* reaction Rh(acac)(CO)2* → Rh(acac)(CO)* + CO* on Rh(111) precovered with 7.6 CO per nm², 1.57 nm² cell, acac: acetylacetonate: RPBE//rev-vdW-DF2 (remark: the reactant is unbound in this method, so this means little) activation energy (Ea) relative to the adsorbed reactant state 0.51 eV
* one Ta atom on free-standing pristine monolayer WSe2 in the 1H phase, under 6% biaxial tension: r2SCAN+rVV10 (remark: this method missed its lab check) E_ads at the most favorable site, referenced to the isolated atom, positive for binding 7.18 eV, ETS − E_free atom for penetration through the sheet -2.34 eV, formation energy at the most stable site, referenced to bulk Ta 1.12 eV, E_f of the penetration transition state (μ_Ta = bulk Ta) 5.96 eV
* GaN(10-10), with one NH2 on each top Ga and one H on each top N, reaction NH2* + N2H4 → NHNH2* + NH3 (surface group's replacement), 0.99 nm² cell: HSE06-D3(BJ)//r2SCAN+rVV10 (remark: not checked against measurements) adsorption energy before reaction (negative if bound) -0.61 eV, reaction energy from separated reactants to separated products 0.01 eV, reaction energy for the lowest-energy site found, between separated reactants and separated products -0.21 eV, energy change from separated reactants to products still adsorbed on the surface -0.40 eV, desorption energy of the gas-phase product 0.41 eV
* non-crystalline In–Ga–Zn oxide with [In]:[Ga]:[Zn] = 1:3:2, O atom (neighbours Zn at 1.84 Å (which has 4 O), Ga at 1.96 Å (4 O), In at 2.11 Å (5 O), Zn at 2.16 Å (5 O); 2.35 Å from the defect) at interstitial H (charge -1; as H on metal; nearest metals Ga at 1.8 Å, In at 2.1 Å, Ga at 2.5 Å, Zn at 2.6 Å and Ga at 2.6 Å): r²SCAN (remark: such values missed their lab check; a learned potential made the glass; usually not the lowest form at this charge) nuclear quadrupole coupling constant C_Q of ¹⁷O 2.57 MHz, ηQ 0.52
* amorphous Ga-Zn oxide (Ga:Zn = 2:1), Zn atom (bonded to 4 O; 2.60 Å from the defect) at interstitial H (charge +1; as a hydroxyl; nearest metals Ga at 2.3 Å, Ga at 2.4 Å, Ga at 2.6 Å, Zn at 2.6 Å and Zn at 3.0 Å): LAK on r2SCAN geometries (remark: such values missed their lab check; a learned potential made the glass) ⁶⁷Zn quadrupolar coupling constant C_Q 25.9 MHz
* Os2Al3 intermetallic (I4/mmm, No. 139), suspended (101)-oriented film, 3.09 nm in thickness,, 51-atomic-layer slab with two Al-terminated surfaces, each cleaved 0.59 Å above the underlying Al layer: r²SCAN (remark: not checked against measurements; magnetic here, unlike the bulk, perhaps spuriously) excess energy with respect to bulk at 0 K with metallic aluminum as the reference for surplus atoms 0.101 eV per atom, E_excess/A_nominal at 0 K (surplus atoms vs. metallic Al) 1.83 J m⁻²
* gas-phase dissociation BMe2(NC4H8)⁺ → BMe2 + NC4H8⁺ (rearranged), ligand: pyrrolidino: ωB97M-V//ωB97X-D3(BJ) (remark: not checked against measurements) fragmentation energy at 0 K 2.38 eV
* α-Al2O3 (R-3c), Rh on Al's site, charge -3, spin 1/2, about C1 symmetry, nucleus: Rh with 3 O at 2.05 to 2.12 Å and 1 Al at 2.29 Å, part of the defect and with the most spin: PBEsol on HSE06 geometries (remark: this charge is never the stable one) net spin within the atom's Voronoi cell 0.777 electrons
* Pt(111), with a quarter layer of O in fcc hollows (2×2), recoil ejection of O from the surface, PKA: outermost O with 3 O–Pt bonds to the surface, direction: outward normal, cell: 1.07 nm², temperature: 0 K: r2SCAN molecular dynamics (remark: this method missed its lab check on differences between elements' cohesive energies) minimum recoil kinetic energy needed to escape the surface 4.31 eV, recoil threshold energy normalised by the frozen-atom removal energy 1.01
* beta-gallium oxide (C2/m, No. 12), Ca_Ga–Vac_O, charge +3, spin 1, on the Ga site with 4 O at a mean 1.84 Å and the O site with 3 Ga at a mean 1.91 Å, about C1 symmetry, nucleus: Ga with 4 O at 1.82 to 1.86 Å, 3.38 Å from the atom with the most spin: PBEsol on HSE06 geometries (remark: the isotropic part lacks core polarization) isotropic hf interaction constant a of ⁶⁹Ga -10.5 MHz, anisotropic part (A∥ − a_iso)/2 of the ⁶⁹Ga hyperfine interaction 0.36 MHz
* pristine (001) facet of C54-type TiSi2, Cl atom (bonded to Ti of the surface; one of 2 alike) of reacted MoOCl4 (split into Cl2Mo (on Si and Ti), O (on Si and Ti) and 2 × Cl (on Ti)), coverage 0.64 × 10¹⁴ cm⁻²: r2SCAN+rVV10 (remark: the thin slab distorts; the surface is metastable, as it has a lower form; other products may be lower) chlorine–titanium bond distance to the surface 2.26 Å, Δz above the uppermost heavy atom of the adsorbate-free surface 2.4 Å
* zinc-blende InP (F-43m), S on P's site next to a vacancy of P, charge +1, spin 1/2, about C1 symmetry: PBEsol on HSE06 geometries (remark: this charge is never the stable one) net unpaired spin on all indium atoms combined 0.63 electrons, net unpaired spin on all phosphorus atoms combined 0.35 electrons, net unpaired spin on all sulfur atoms combined 0.02 electrons
* fluorinated monoclinic HfO2(-111), with 18.3 F per nm², C atom (bonded to 3 H and N; one of 8 alike) of intact adsorbed Sn(NMe2)4, coverage 0.76 per nm²: PBEsol ΔSCF on r2SCAN+rVV10 geometries (remark: not checked against measurements; the surface is metastable, as it has a lower form; a bond of the surface opens) C 1s core-level shift relative to C bonded to 3 H and N in gas-phase Sn(NMe2)4 1.51 eV
* amorphous gallium zinc oxide with an atomic Ga:Zn ratio of 5:1, Ga atom (bonded to 4 O; 3.05 Å from the defect) at two interstitial H from a split H2 (charge 0; as one H on metal and a hydroxyl; the metals nearest to either H are Ga at 1.6 Å, Ga at 2.4 Å, Ga at 2.5 Å, Zn at 2.8 Å and Ga at 3.0 Å): r²SCAN (remark: not checked against measurements; a learned potential made the glass; with the core hole its sign may differ) initial-state Ga 1s core-level binding energy shift relative to the Ga average in the defect-free film -0.18 eV, defect-induced initial-state shift in the Ga 1s binding energy of the same atom -0.17 eV
* 4H-silicon carbide, As_Si–H_i, Si site with quasi-cubic stacking, spin magnetic moments of 1 μB in the +1 charge state and 0 μB in the 0 charge state, with the +1 state in a metastable atomic configuration: DD-r2SCAN + one-dimensional multiphonon theory with HSE06 coupling (remark: one charge is never the lowest (negative U); such values missed their lab check badly, and real capture can be far faster) direct NMP hole capture cross section, 300 K, charge state 0 1.8e-16 cm²
* the gas-phase dissociative electron attachment e⁻ + RuH(iPr-amd)(CO)2 → RuH(CO)2 + iPr-amd⁻, iPr-amd: N,N'-diisopropylacetamidinato: PBE0-D3(BJ)//ωB97X-D3(BJ) (remark: not checked against measurements) thermochemical threshold Eth(0 K) 2.40 eV
* a-SiO2 with 4.1 surface OH sites per nm², band of the O-H stretch of hydrogen-bonded OH bonded to Si (the higher in wavenumber of 2 such; one mode per cell) at the reacting site before the step O-H* + SiMe3(NC4H8) → O-SiMe2(NC4H8)* + CH4, 1.5 nm² supercell: PBEsol (remark: such values missed their lab check in r2SCAN+rVV10; one small patch, and a learned potential made the glass) harmonic frequency 3332 1/cm
* adsorbed HI on Ru(0001) bearing 1.3 preadsorbed 1,5-cyclooctadiene (cod) molecules per nm², 1.59 nm² cell, cod: 1,5-cyclooctadiene: RPBE//rev-vdW-DF2 (remark: the same calculation in rev-vdW-DF2 missed its lab check on clean surfaces) adsorbate binding energy (negative = attractive) 0.00 eV
* elementary step H2O2* ⟶ OOH* + H* on an Ir(111) surface precovered with hexafluoroacetylacetonate at 1.9 nm⁻², 1.61 nm² cell, hfac: hexafluoroacetylacetonate: RPBE//rev-vdW-DF2 (remark: an adsorbed state may be short-lived; the barrier may be far too high, as the path may not begin at the reactant's lowest pose; only an estimate, as no saddle converged; a reactant or product has no intact minimum; further bonds break past the saddle; the reactant is unbound in this method, so this means little) activation energy (Ea) relative to the adsorbed reactant state 0.54 eV
* hafnium silicate (I41/amd, No. 141), B_Si–Y_Hf, charge -1, spin 1/2, about Cs symmetry, nucleus: Si with 4 O at 1.62 to 1.63 Å, 4.84 Å from the atom with the most spin: r2SCAN on HSE06 geometries net spin within the atom's Voronoi cell 0.000 electrons
* dissociation of adsorbed TiCl into adsorbed Ti and Cl on the Al-terminated Al3Ti(110) surface precovered with 5.7 Al(CH3) per nm², 1.4 nm² surface supercell: rev-vdW-DF2 (remark: this method missed its lab check on clean surfaces' barriers; the layer has a lower arrangement that the search missed; the search may have missed a lower arrangement of the layer; no saddle, and the path may rise further) Ea along the proposed path (from the adsorbed reactant) 1.00 eV
* aqueous cleavage of the Si-Si bond of SiH(OH)-Si on an edge of a ten-atom silicon cage capped with H, as on a (100) face (a cluster model of silicon), by water (helped by NH3), microsolvated by 3 additional H2O, c(etchant) = 1 mol/L, direct path without an adduct: PBE0-D3(BJ)/SMD//B3LYP-D4 (remark: this method missed its lab check; the change with temperature is unreliable) lg(k/s⁻¹) per bond from Eyring theory at 80 °C and c(etchant) = 1 mol/L 5.1
* hydrogen-terminated Si0.5Ge0.5(100) (2×1 reconstruction, one hydrogen atom at each end of every dimer), band of the bend of GeH bonded to three Si (2 modes per cell) at the reacting site after the step Si-H* + Hf(NEtMe)4 → Si-Hf(NEtMe)3* + HNEtMe, 1.2 nm² supercell: PBEsol (remark: one random arrangement of the alloy; the product may have lower forms) ω_harm (intensity-weighted mean) 553 1/cm
* m-zirconia, Hf_Zr–Si_Zr, charge -1, spin 1/2, about C1 symmetry, nucleus: Zr with 7 O at 2.03 to 2.31 Å, 2.93 Å from the atom with the most spin: PBEsol on HSE06 geometries (remark: the isotropic part is numerically unsure by about 3 MHz; the isotropic part lacks core polarization) a_iso(⁹¹Zr) -6.60 MHz
* N_O+H near the a-SiO2/a-InGaZnO4 interface (model 2), in the amorphous SiO2, 1.8 Å away from interface 1: HSE06 (remark: one site in one model; the passivant doesn't stay bonded at the defect) total spin magnetic moment (q = +4) 0.00 μ_B
* a single Mg adatom on monolayer h-BN: PBEsol (remark: the same calculation in r2SCAN+rVV10 missed its lab check on barriers; a barrier under about 0.01 eV isn't resolved) lowest hopping diffusion barrier 0.000 eV
* amorphous gallium zinc oxide with an atomic Ga:Zn ratio of 1:2, Zn atom (with a share of the trapped electrons; neighbours O at 1.94, 2.04 and 2.19 Å; nearest metal Ga at 2.47 Å; 3.65 Å from the defect) at interstitial H (charge -1; as a hydroxyl; nearest metals Zn at 2.5 Å, Ga at 2.5 Å, Zn at 2.6 Å, Zn at 2.7 Å and Zn at 3.0 Å): r2SCAN ΔSCF (remark: not checked against measurements; a learned potential made the glass; metals trap two of the electrons, and in HSE06 such forms are almost never as stable as charge +1; includes a lasting rearrangement of the glass; without the cell's charged background, about 0.2 eV higher per unit of positive charge) Zn 2p core-level binding energy shift relative to the Zn average in the defect-free film -0.18 eV
* V_Ga near the HfO2/GaN(0001) interface, 0.9 Å into GaN from interface 1, Ga-face GaN (0001) / HfO2, mixed 3 N, 1 O coordination: r²SCAN (remark: one site in one model; the defect moves or rebonds away from this site; includes a wider rearrangement of the stack; not converged with the cell's size; the same calculation in HSE06 missed its lab check) effective correlation energy U for defect charge q = +3 1.13 eV, effective correlation energy U for defect charge q = +2 0.01 eV, effective correlation energy U for defect charge q = +1 0.60 eV, effective correlation energy U for defect charge q = 0 -1.39 eV
* SiH3CH3* → CH3* + SiH3* on F-precovered, Si-terminated NbSi2(10-12) (16.3 F/nm²), 1.53 nm² surface supercell: RPBE//rev-vdW-DF2 (remark: the surface itself rearranges; it may split as it lands; the layer has a lower arrangement that the search missed; the layer rearranges into a higher form than its reference, and a lower one may exist; may include a further rebuilding of the surface; a lower path, on which other bonds change too, may exist; the reactant is unbound in this method, so this means little) activation energy (Ea) relative to the adsorbed reactant state 5.04 eV
* H-terminated Ge(111) (one H per surface Ge atom), etch step (*Ge)SiH2F → *GeF + SiH2(g) (SiH2 leaving), 1.25 nm² supercell: r2SCAN+rVV10 (remark: its k-points omit Γ, so the gap may be too wide) vacuum-aligned HOMO level of the starting slab -4.79 eV, lowest unoccupied level of the slab relative to the vacuum level before reaction -3.30 eV
* N vacancy plus H close to the interface between Al2O3 and the (0001) face of GaN, Al2O3/GaN interface 2, nitrogen-polar (000-1) orientation of the GaN, 0.9 Å into the GaN: r²SCAN (remark: one site in one model; includes a wider rearrangement of the stack; the passivant doesn't stay bonded at the defect; an unsure charge correction; not checked against measurements) Eb (positive = bound) vs. H_i at 5.1 Å depth in GaN, EF = (EV + EC)/2 of GaN 0.90 eV
* Mg at the coherent interface of Rh(111) with Ru(0001), substituting for Rh 3.3 Å from the interface plane, one solute atom per 0.75 nm², matched at 1:1 surface cells, rotated by 0°, Ru strained by -0.6% and -0.6%: r²SCAN (remark: not checked against measurements; an idealized interface, with no sites tried inside the Ru) energy change on moving the solute from a substitutional site in bulk Rh to the segregation site 0.01 eV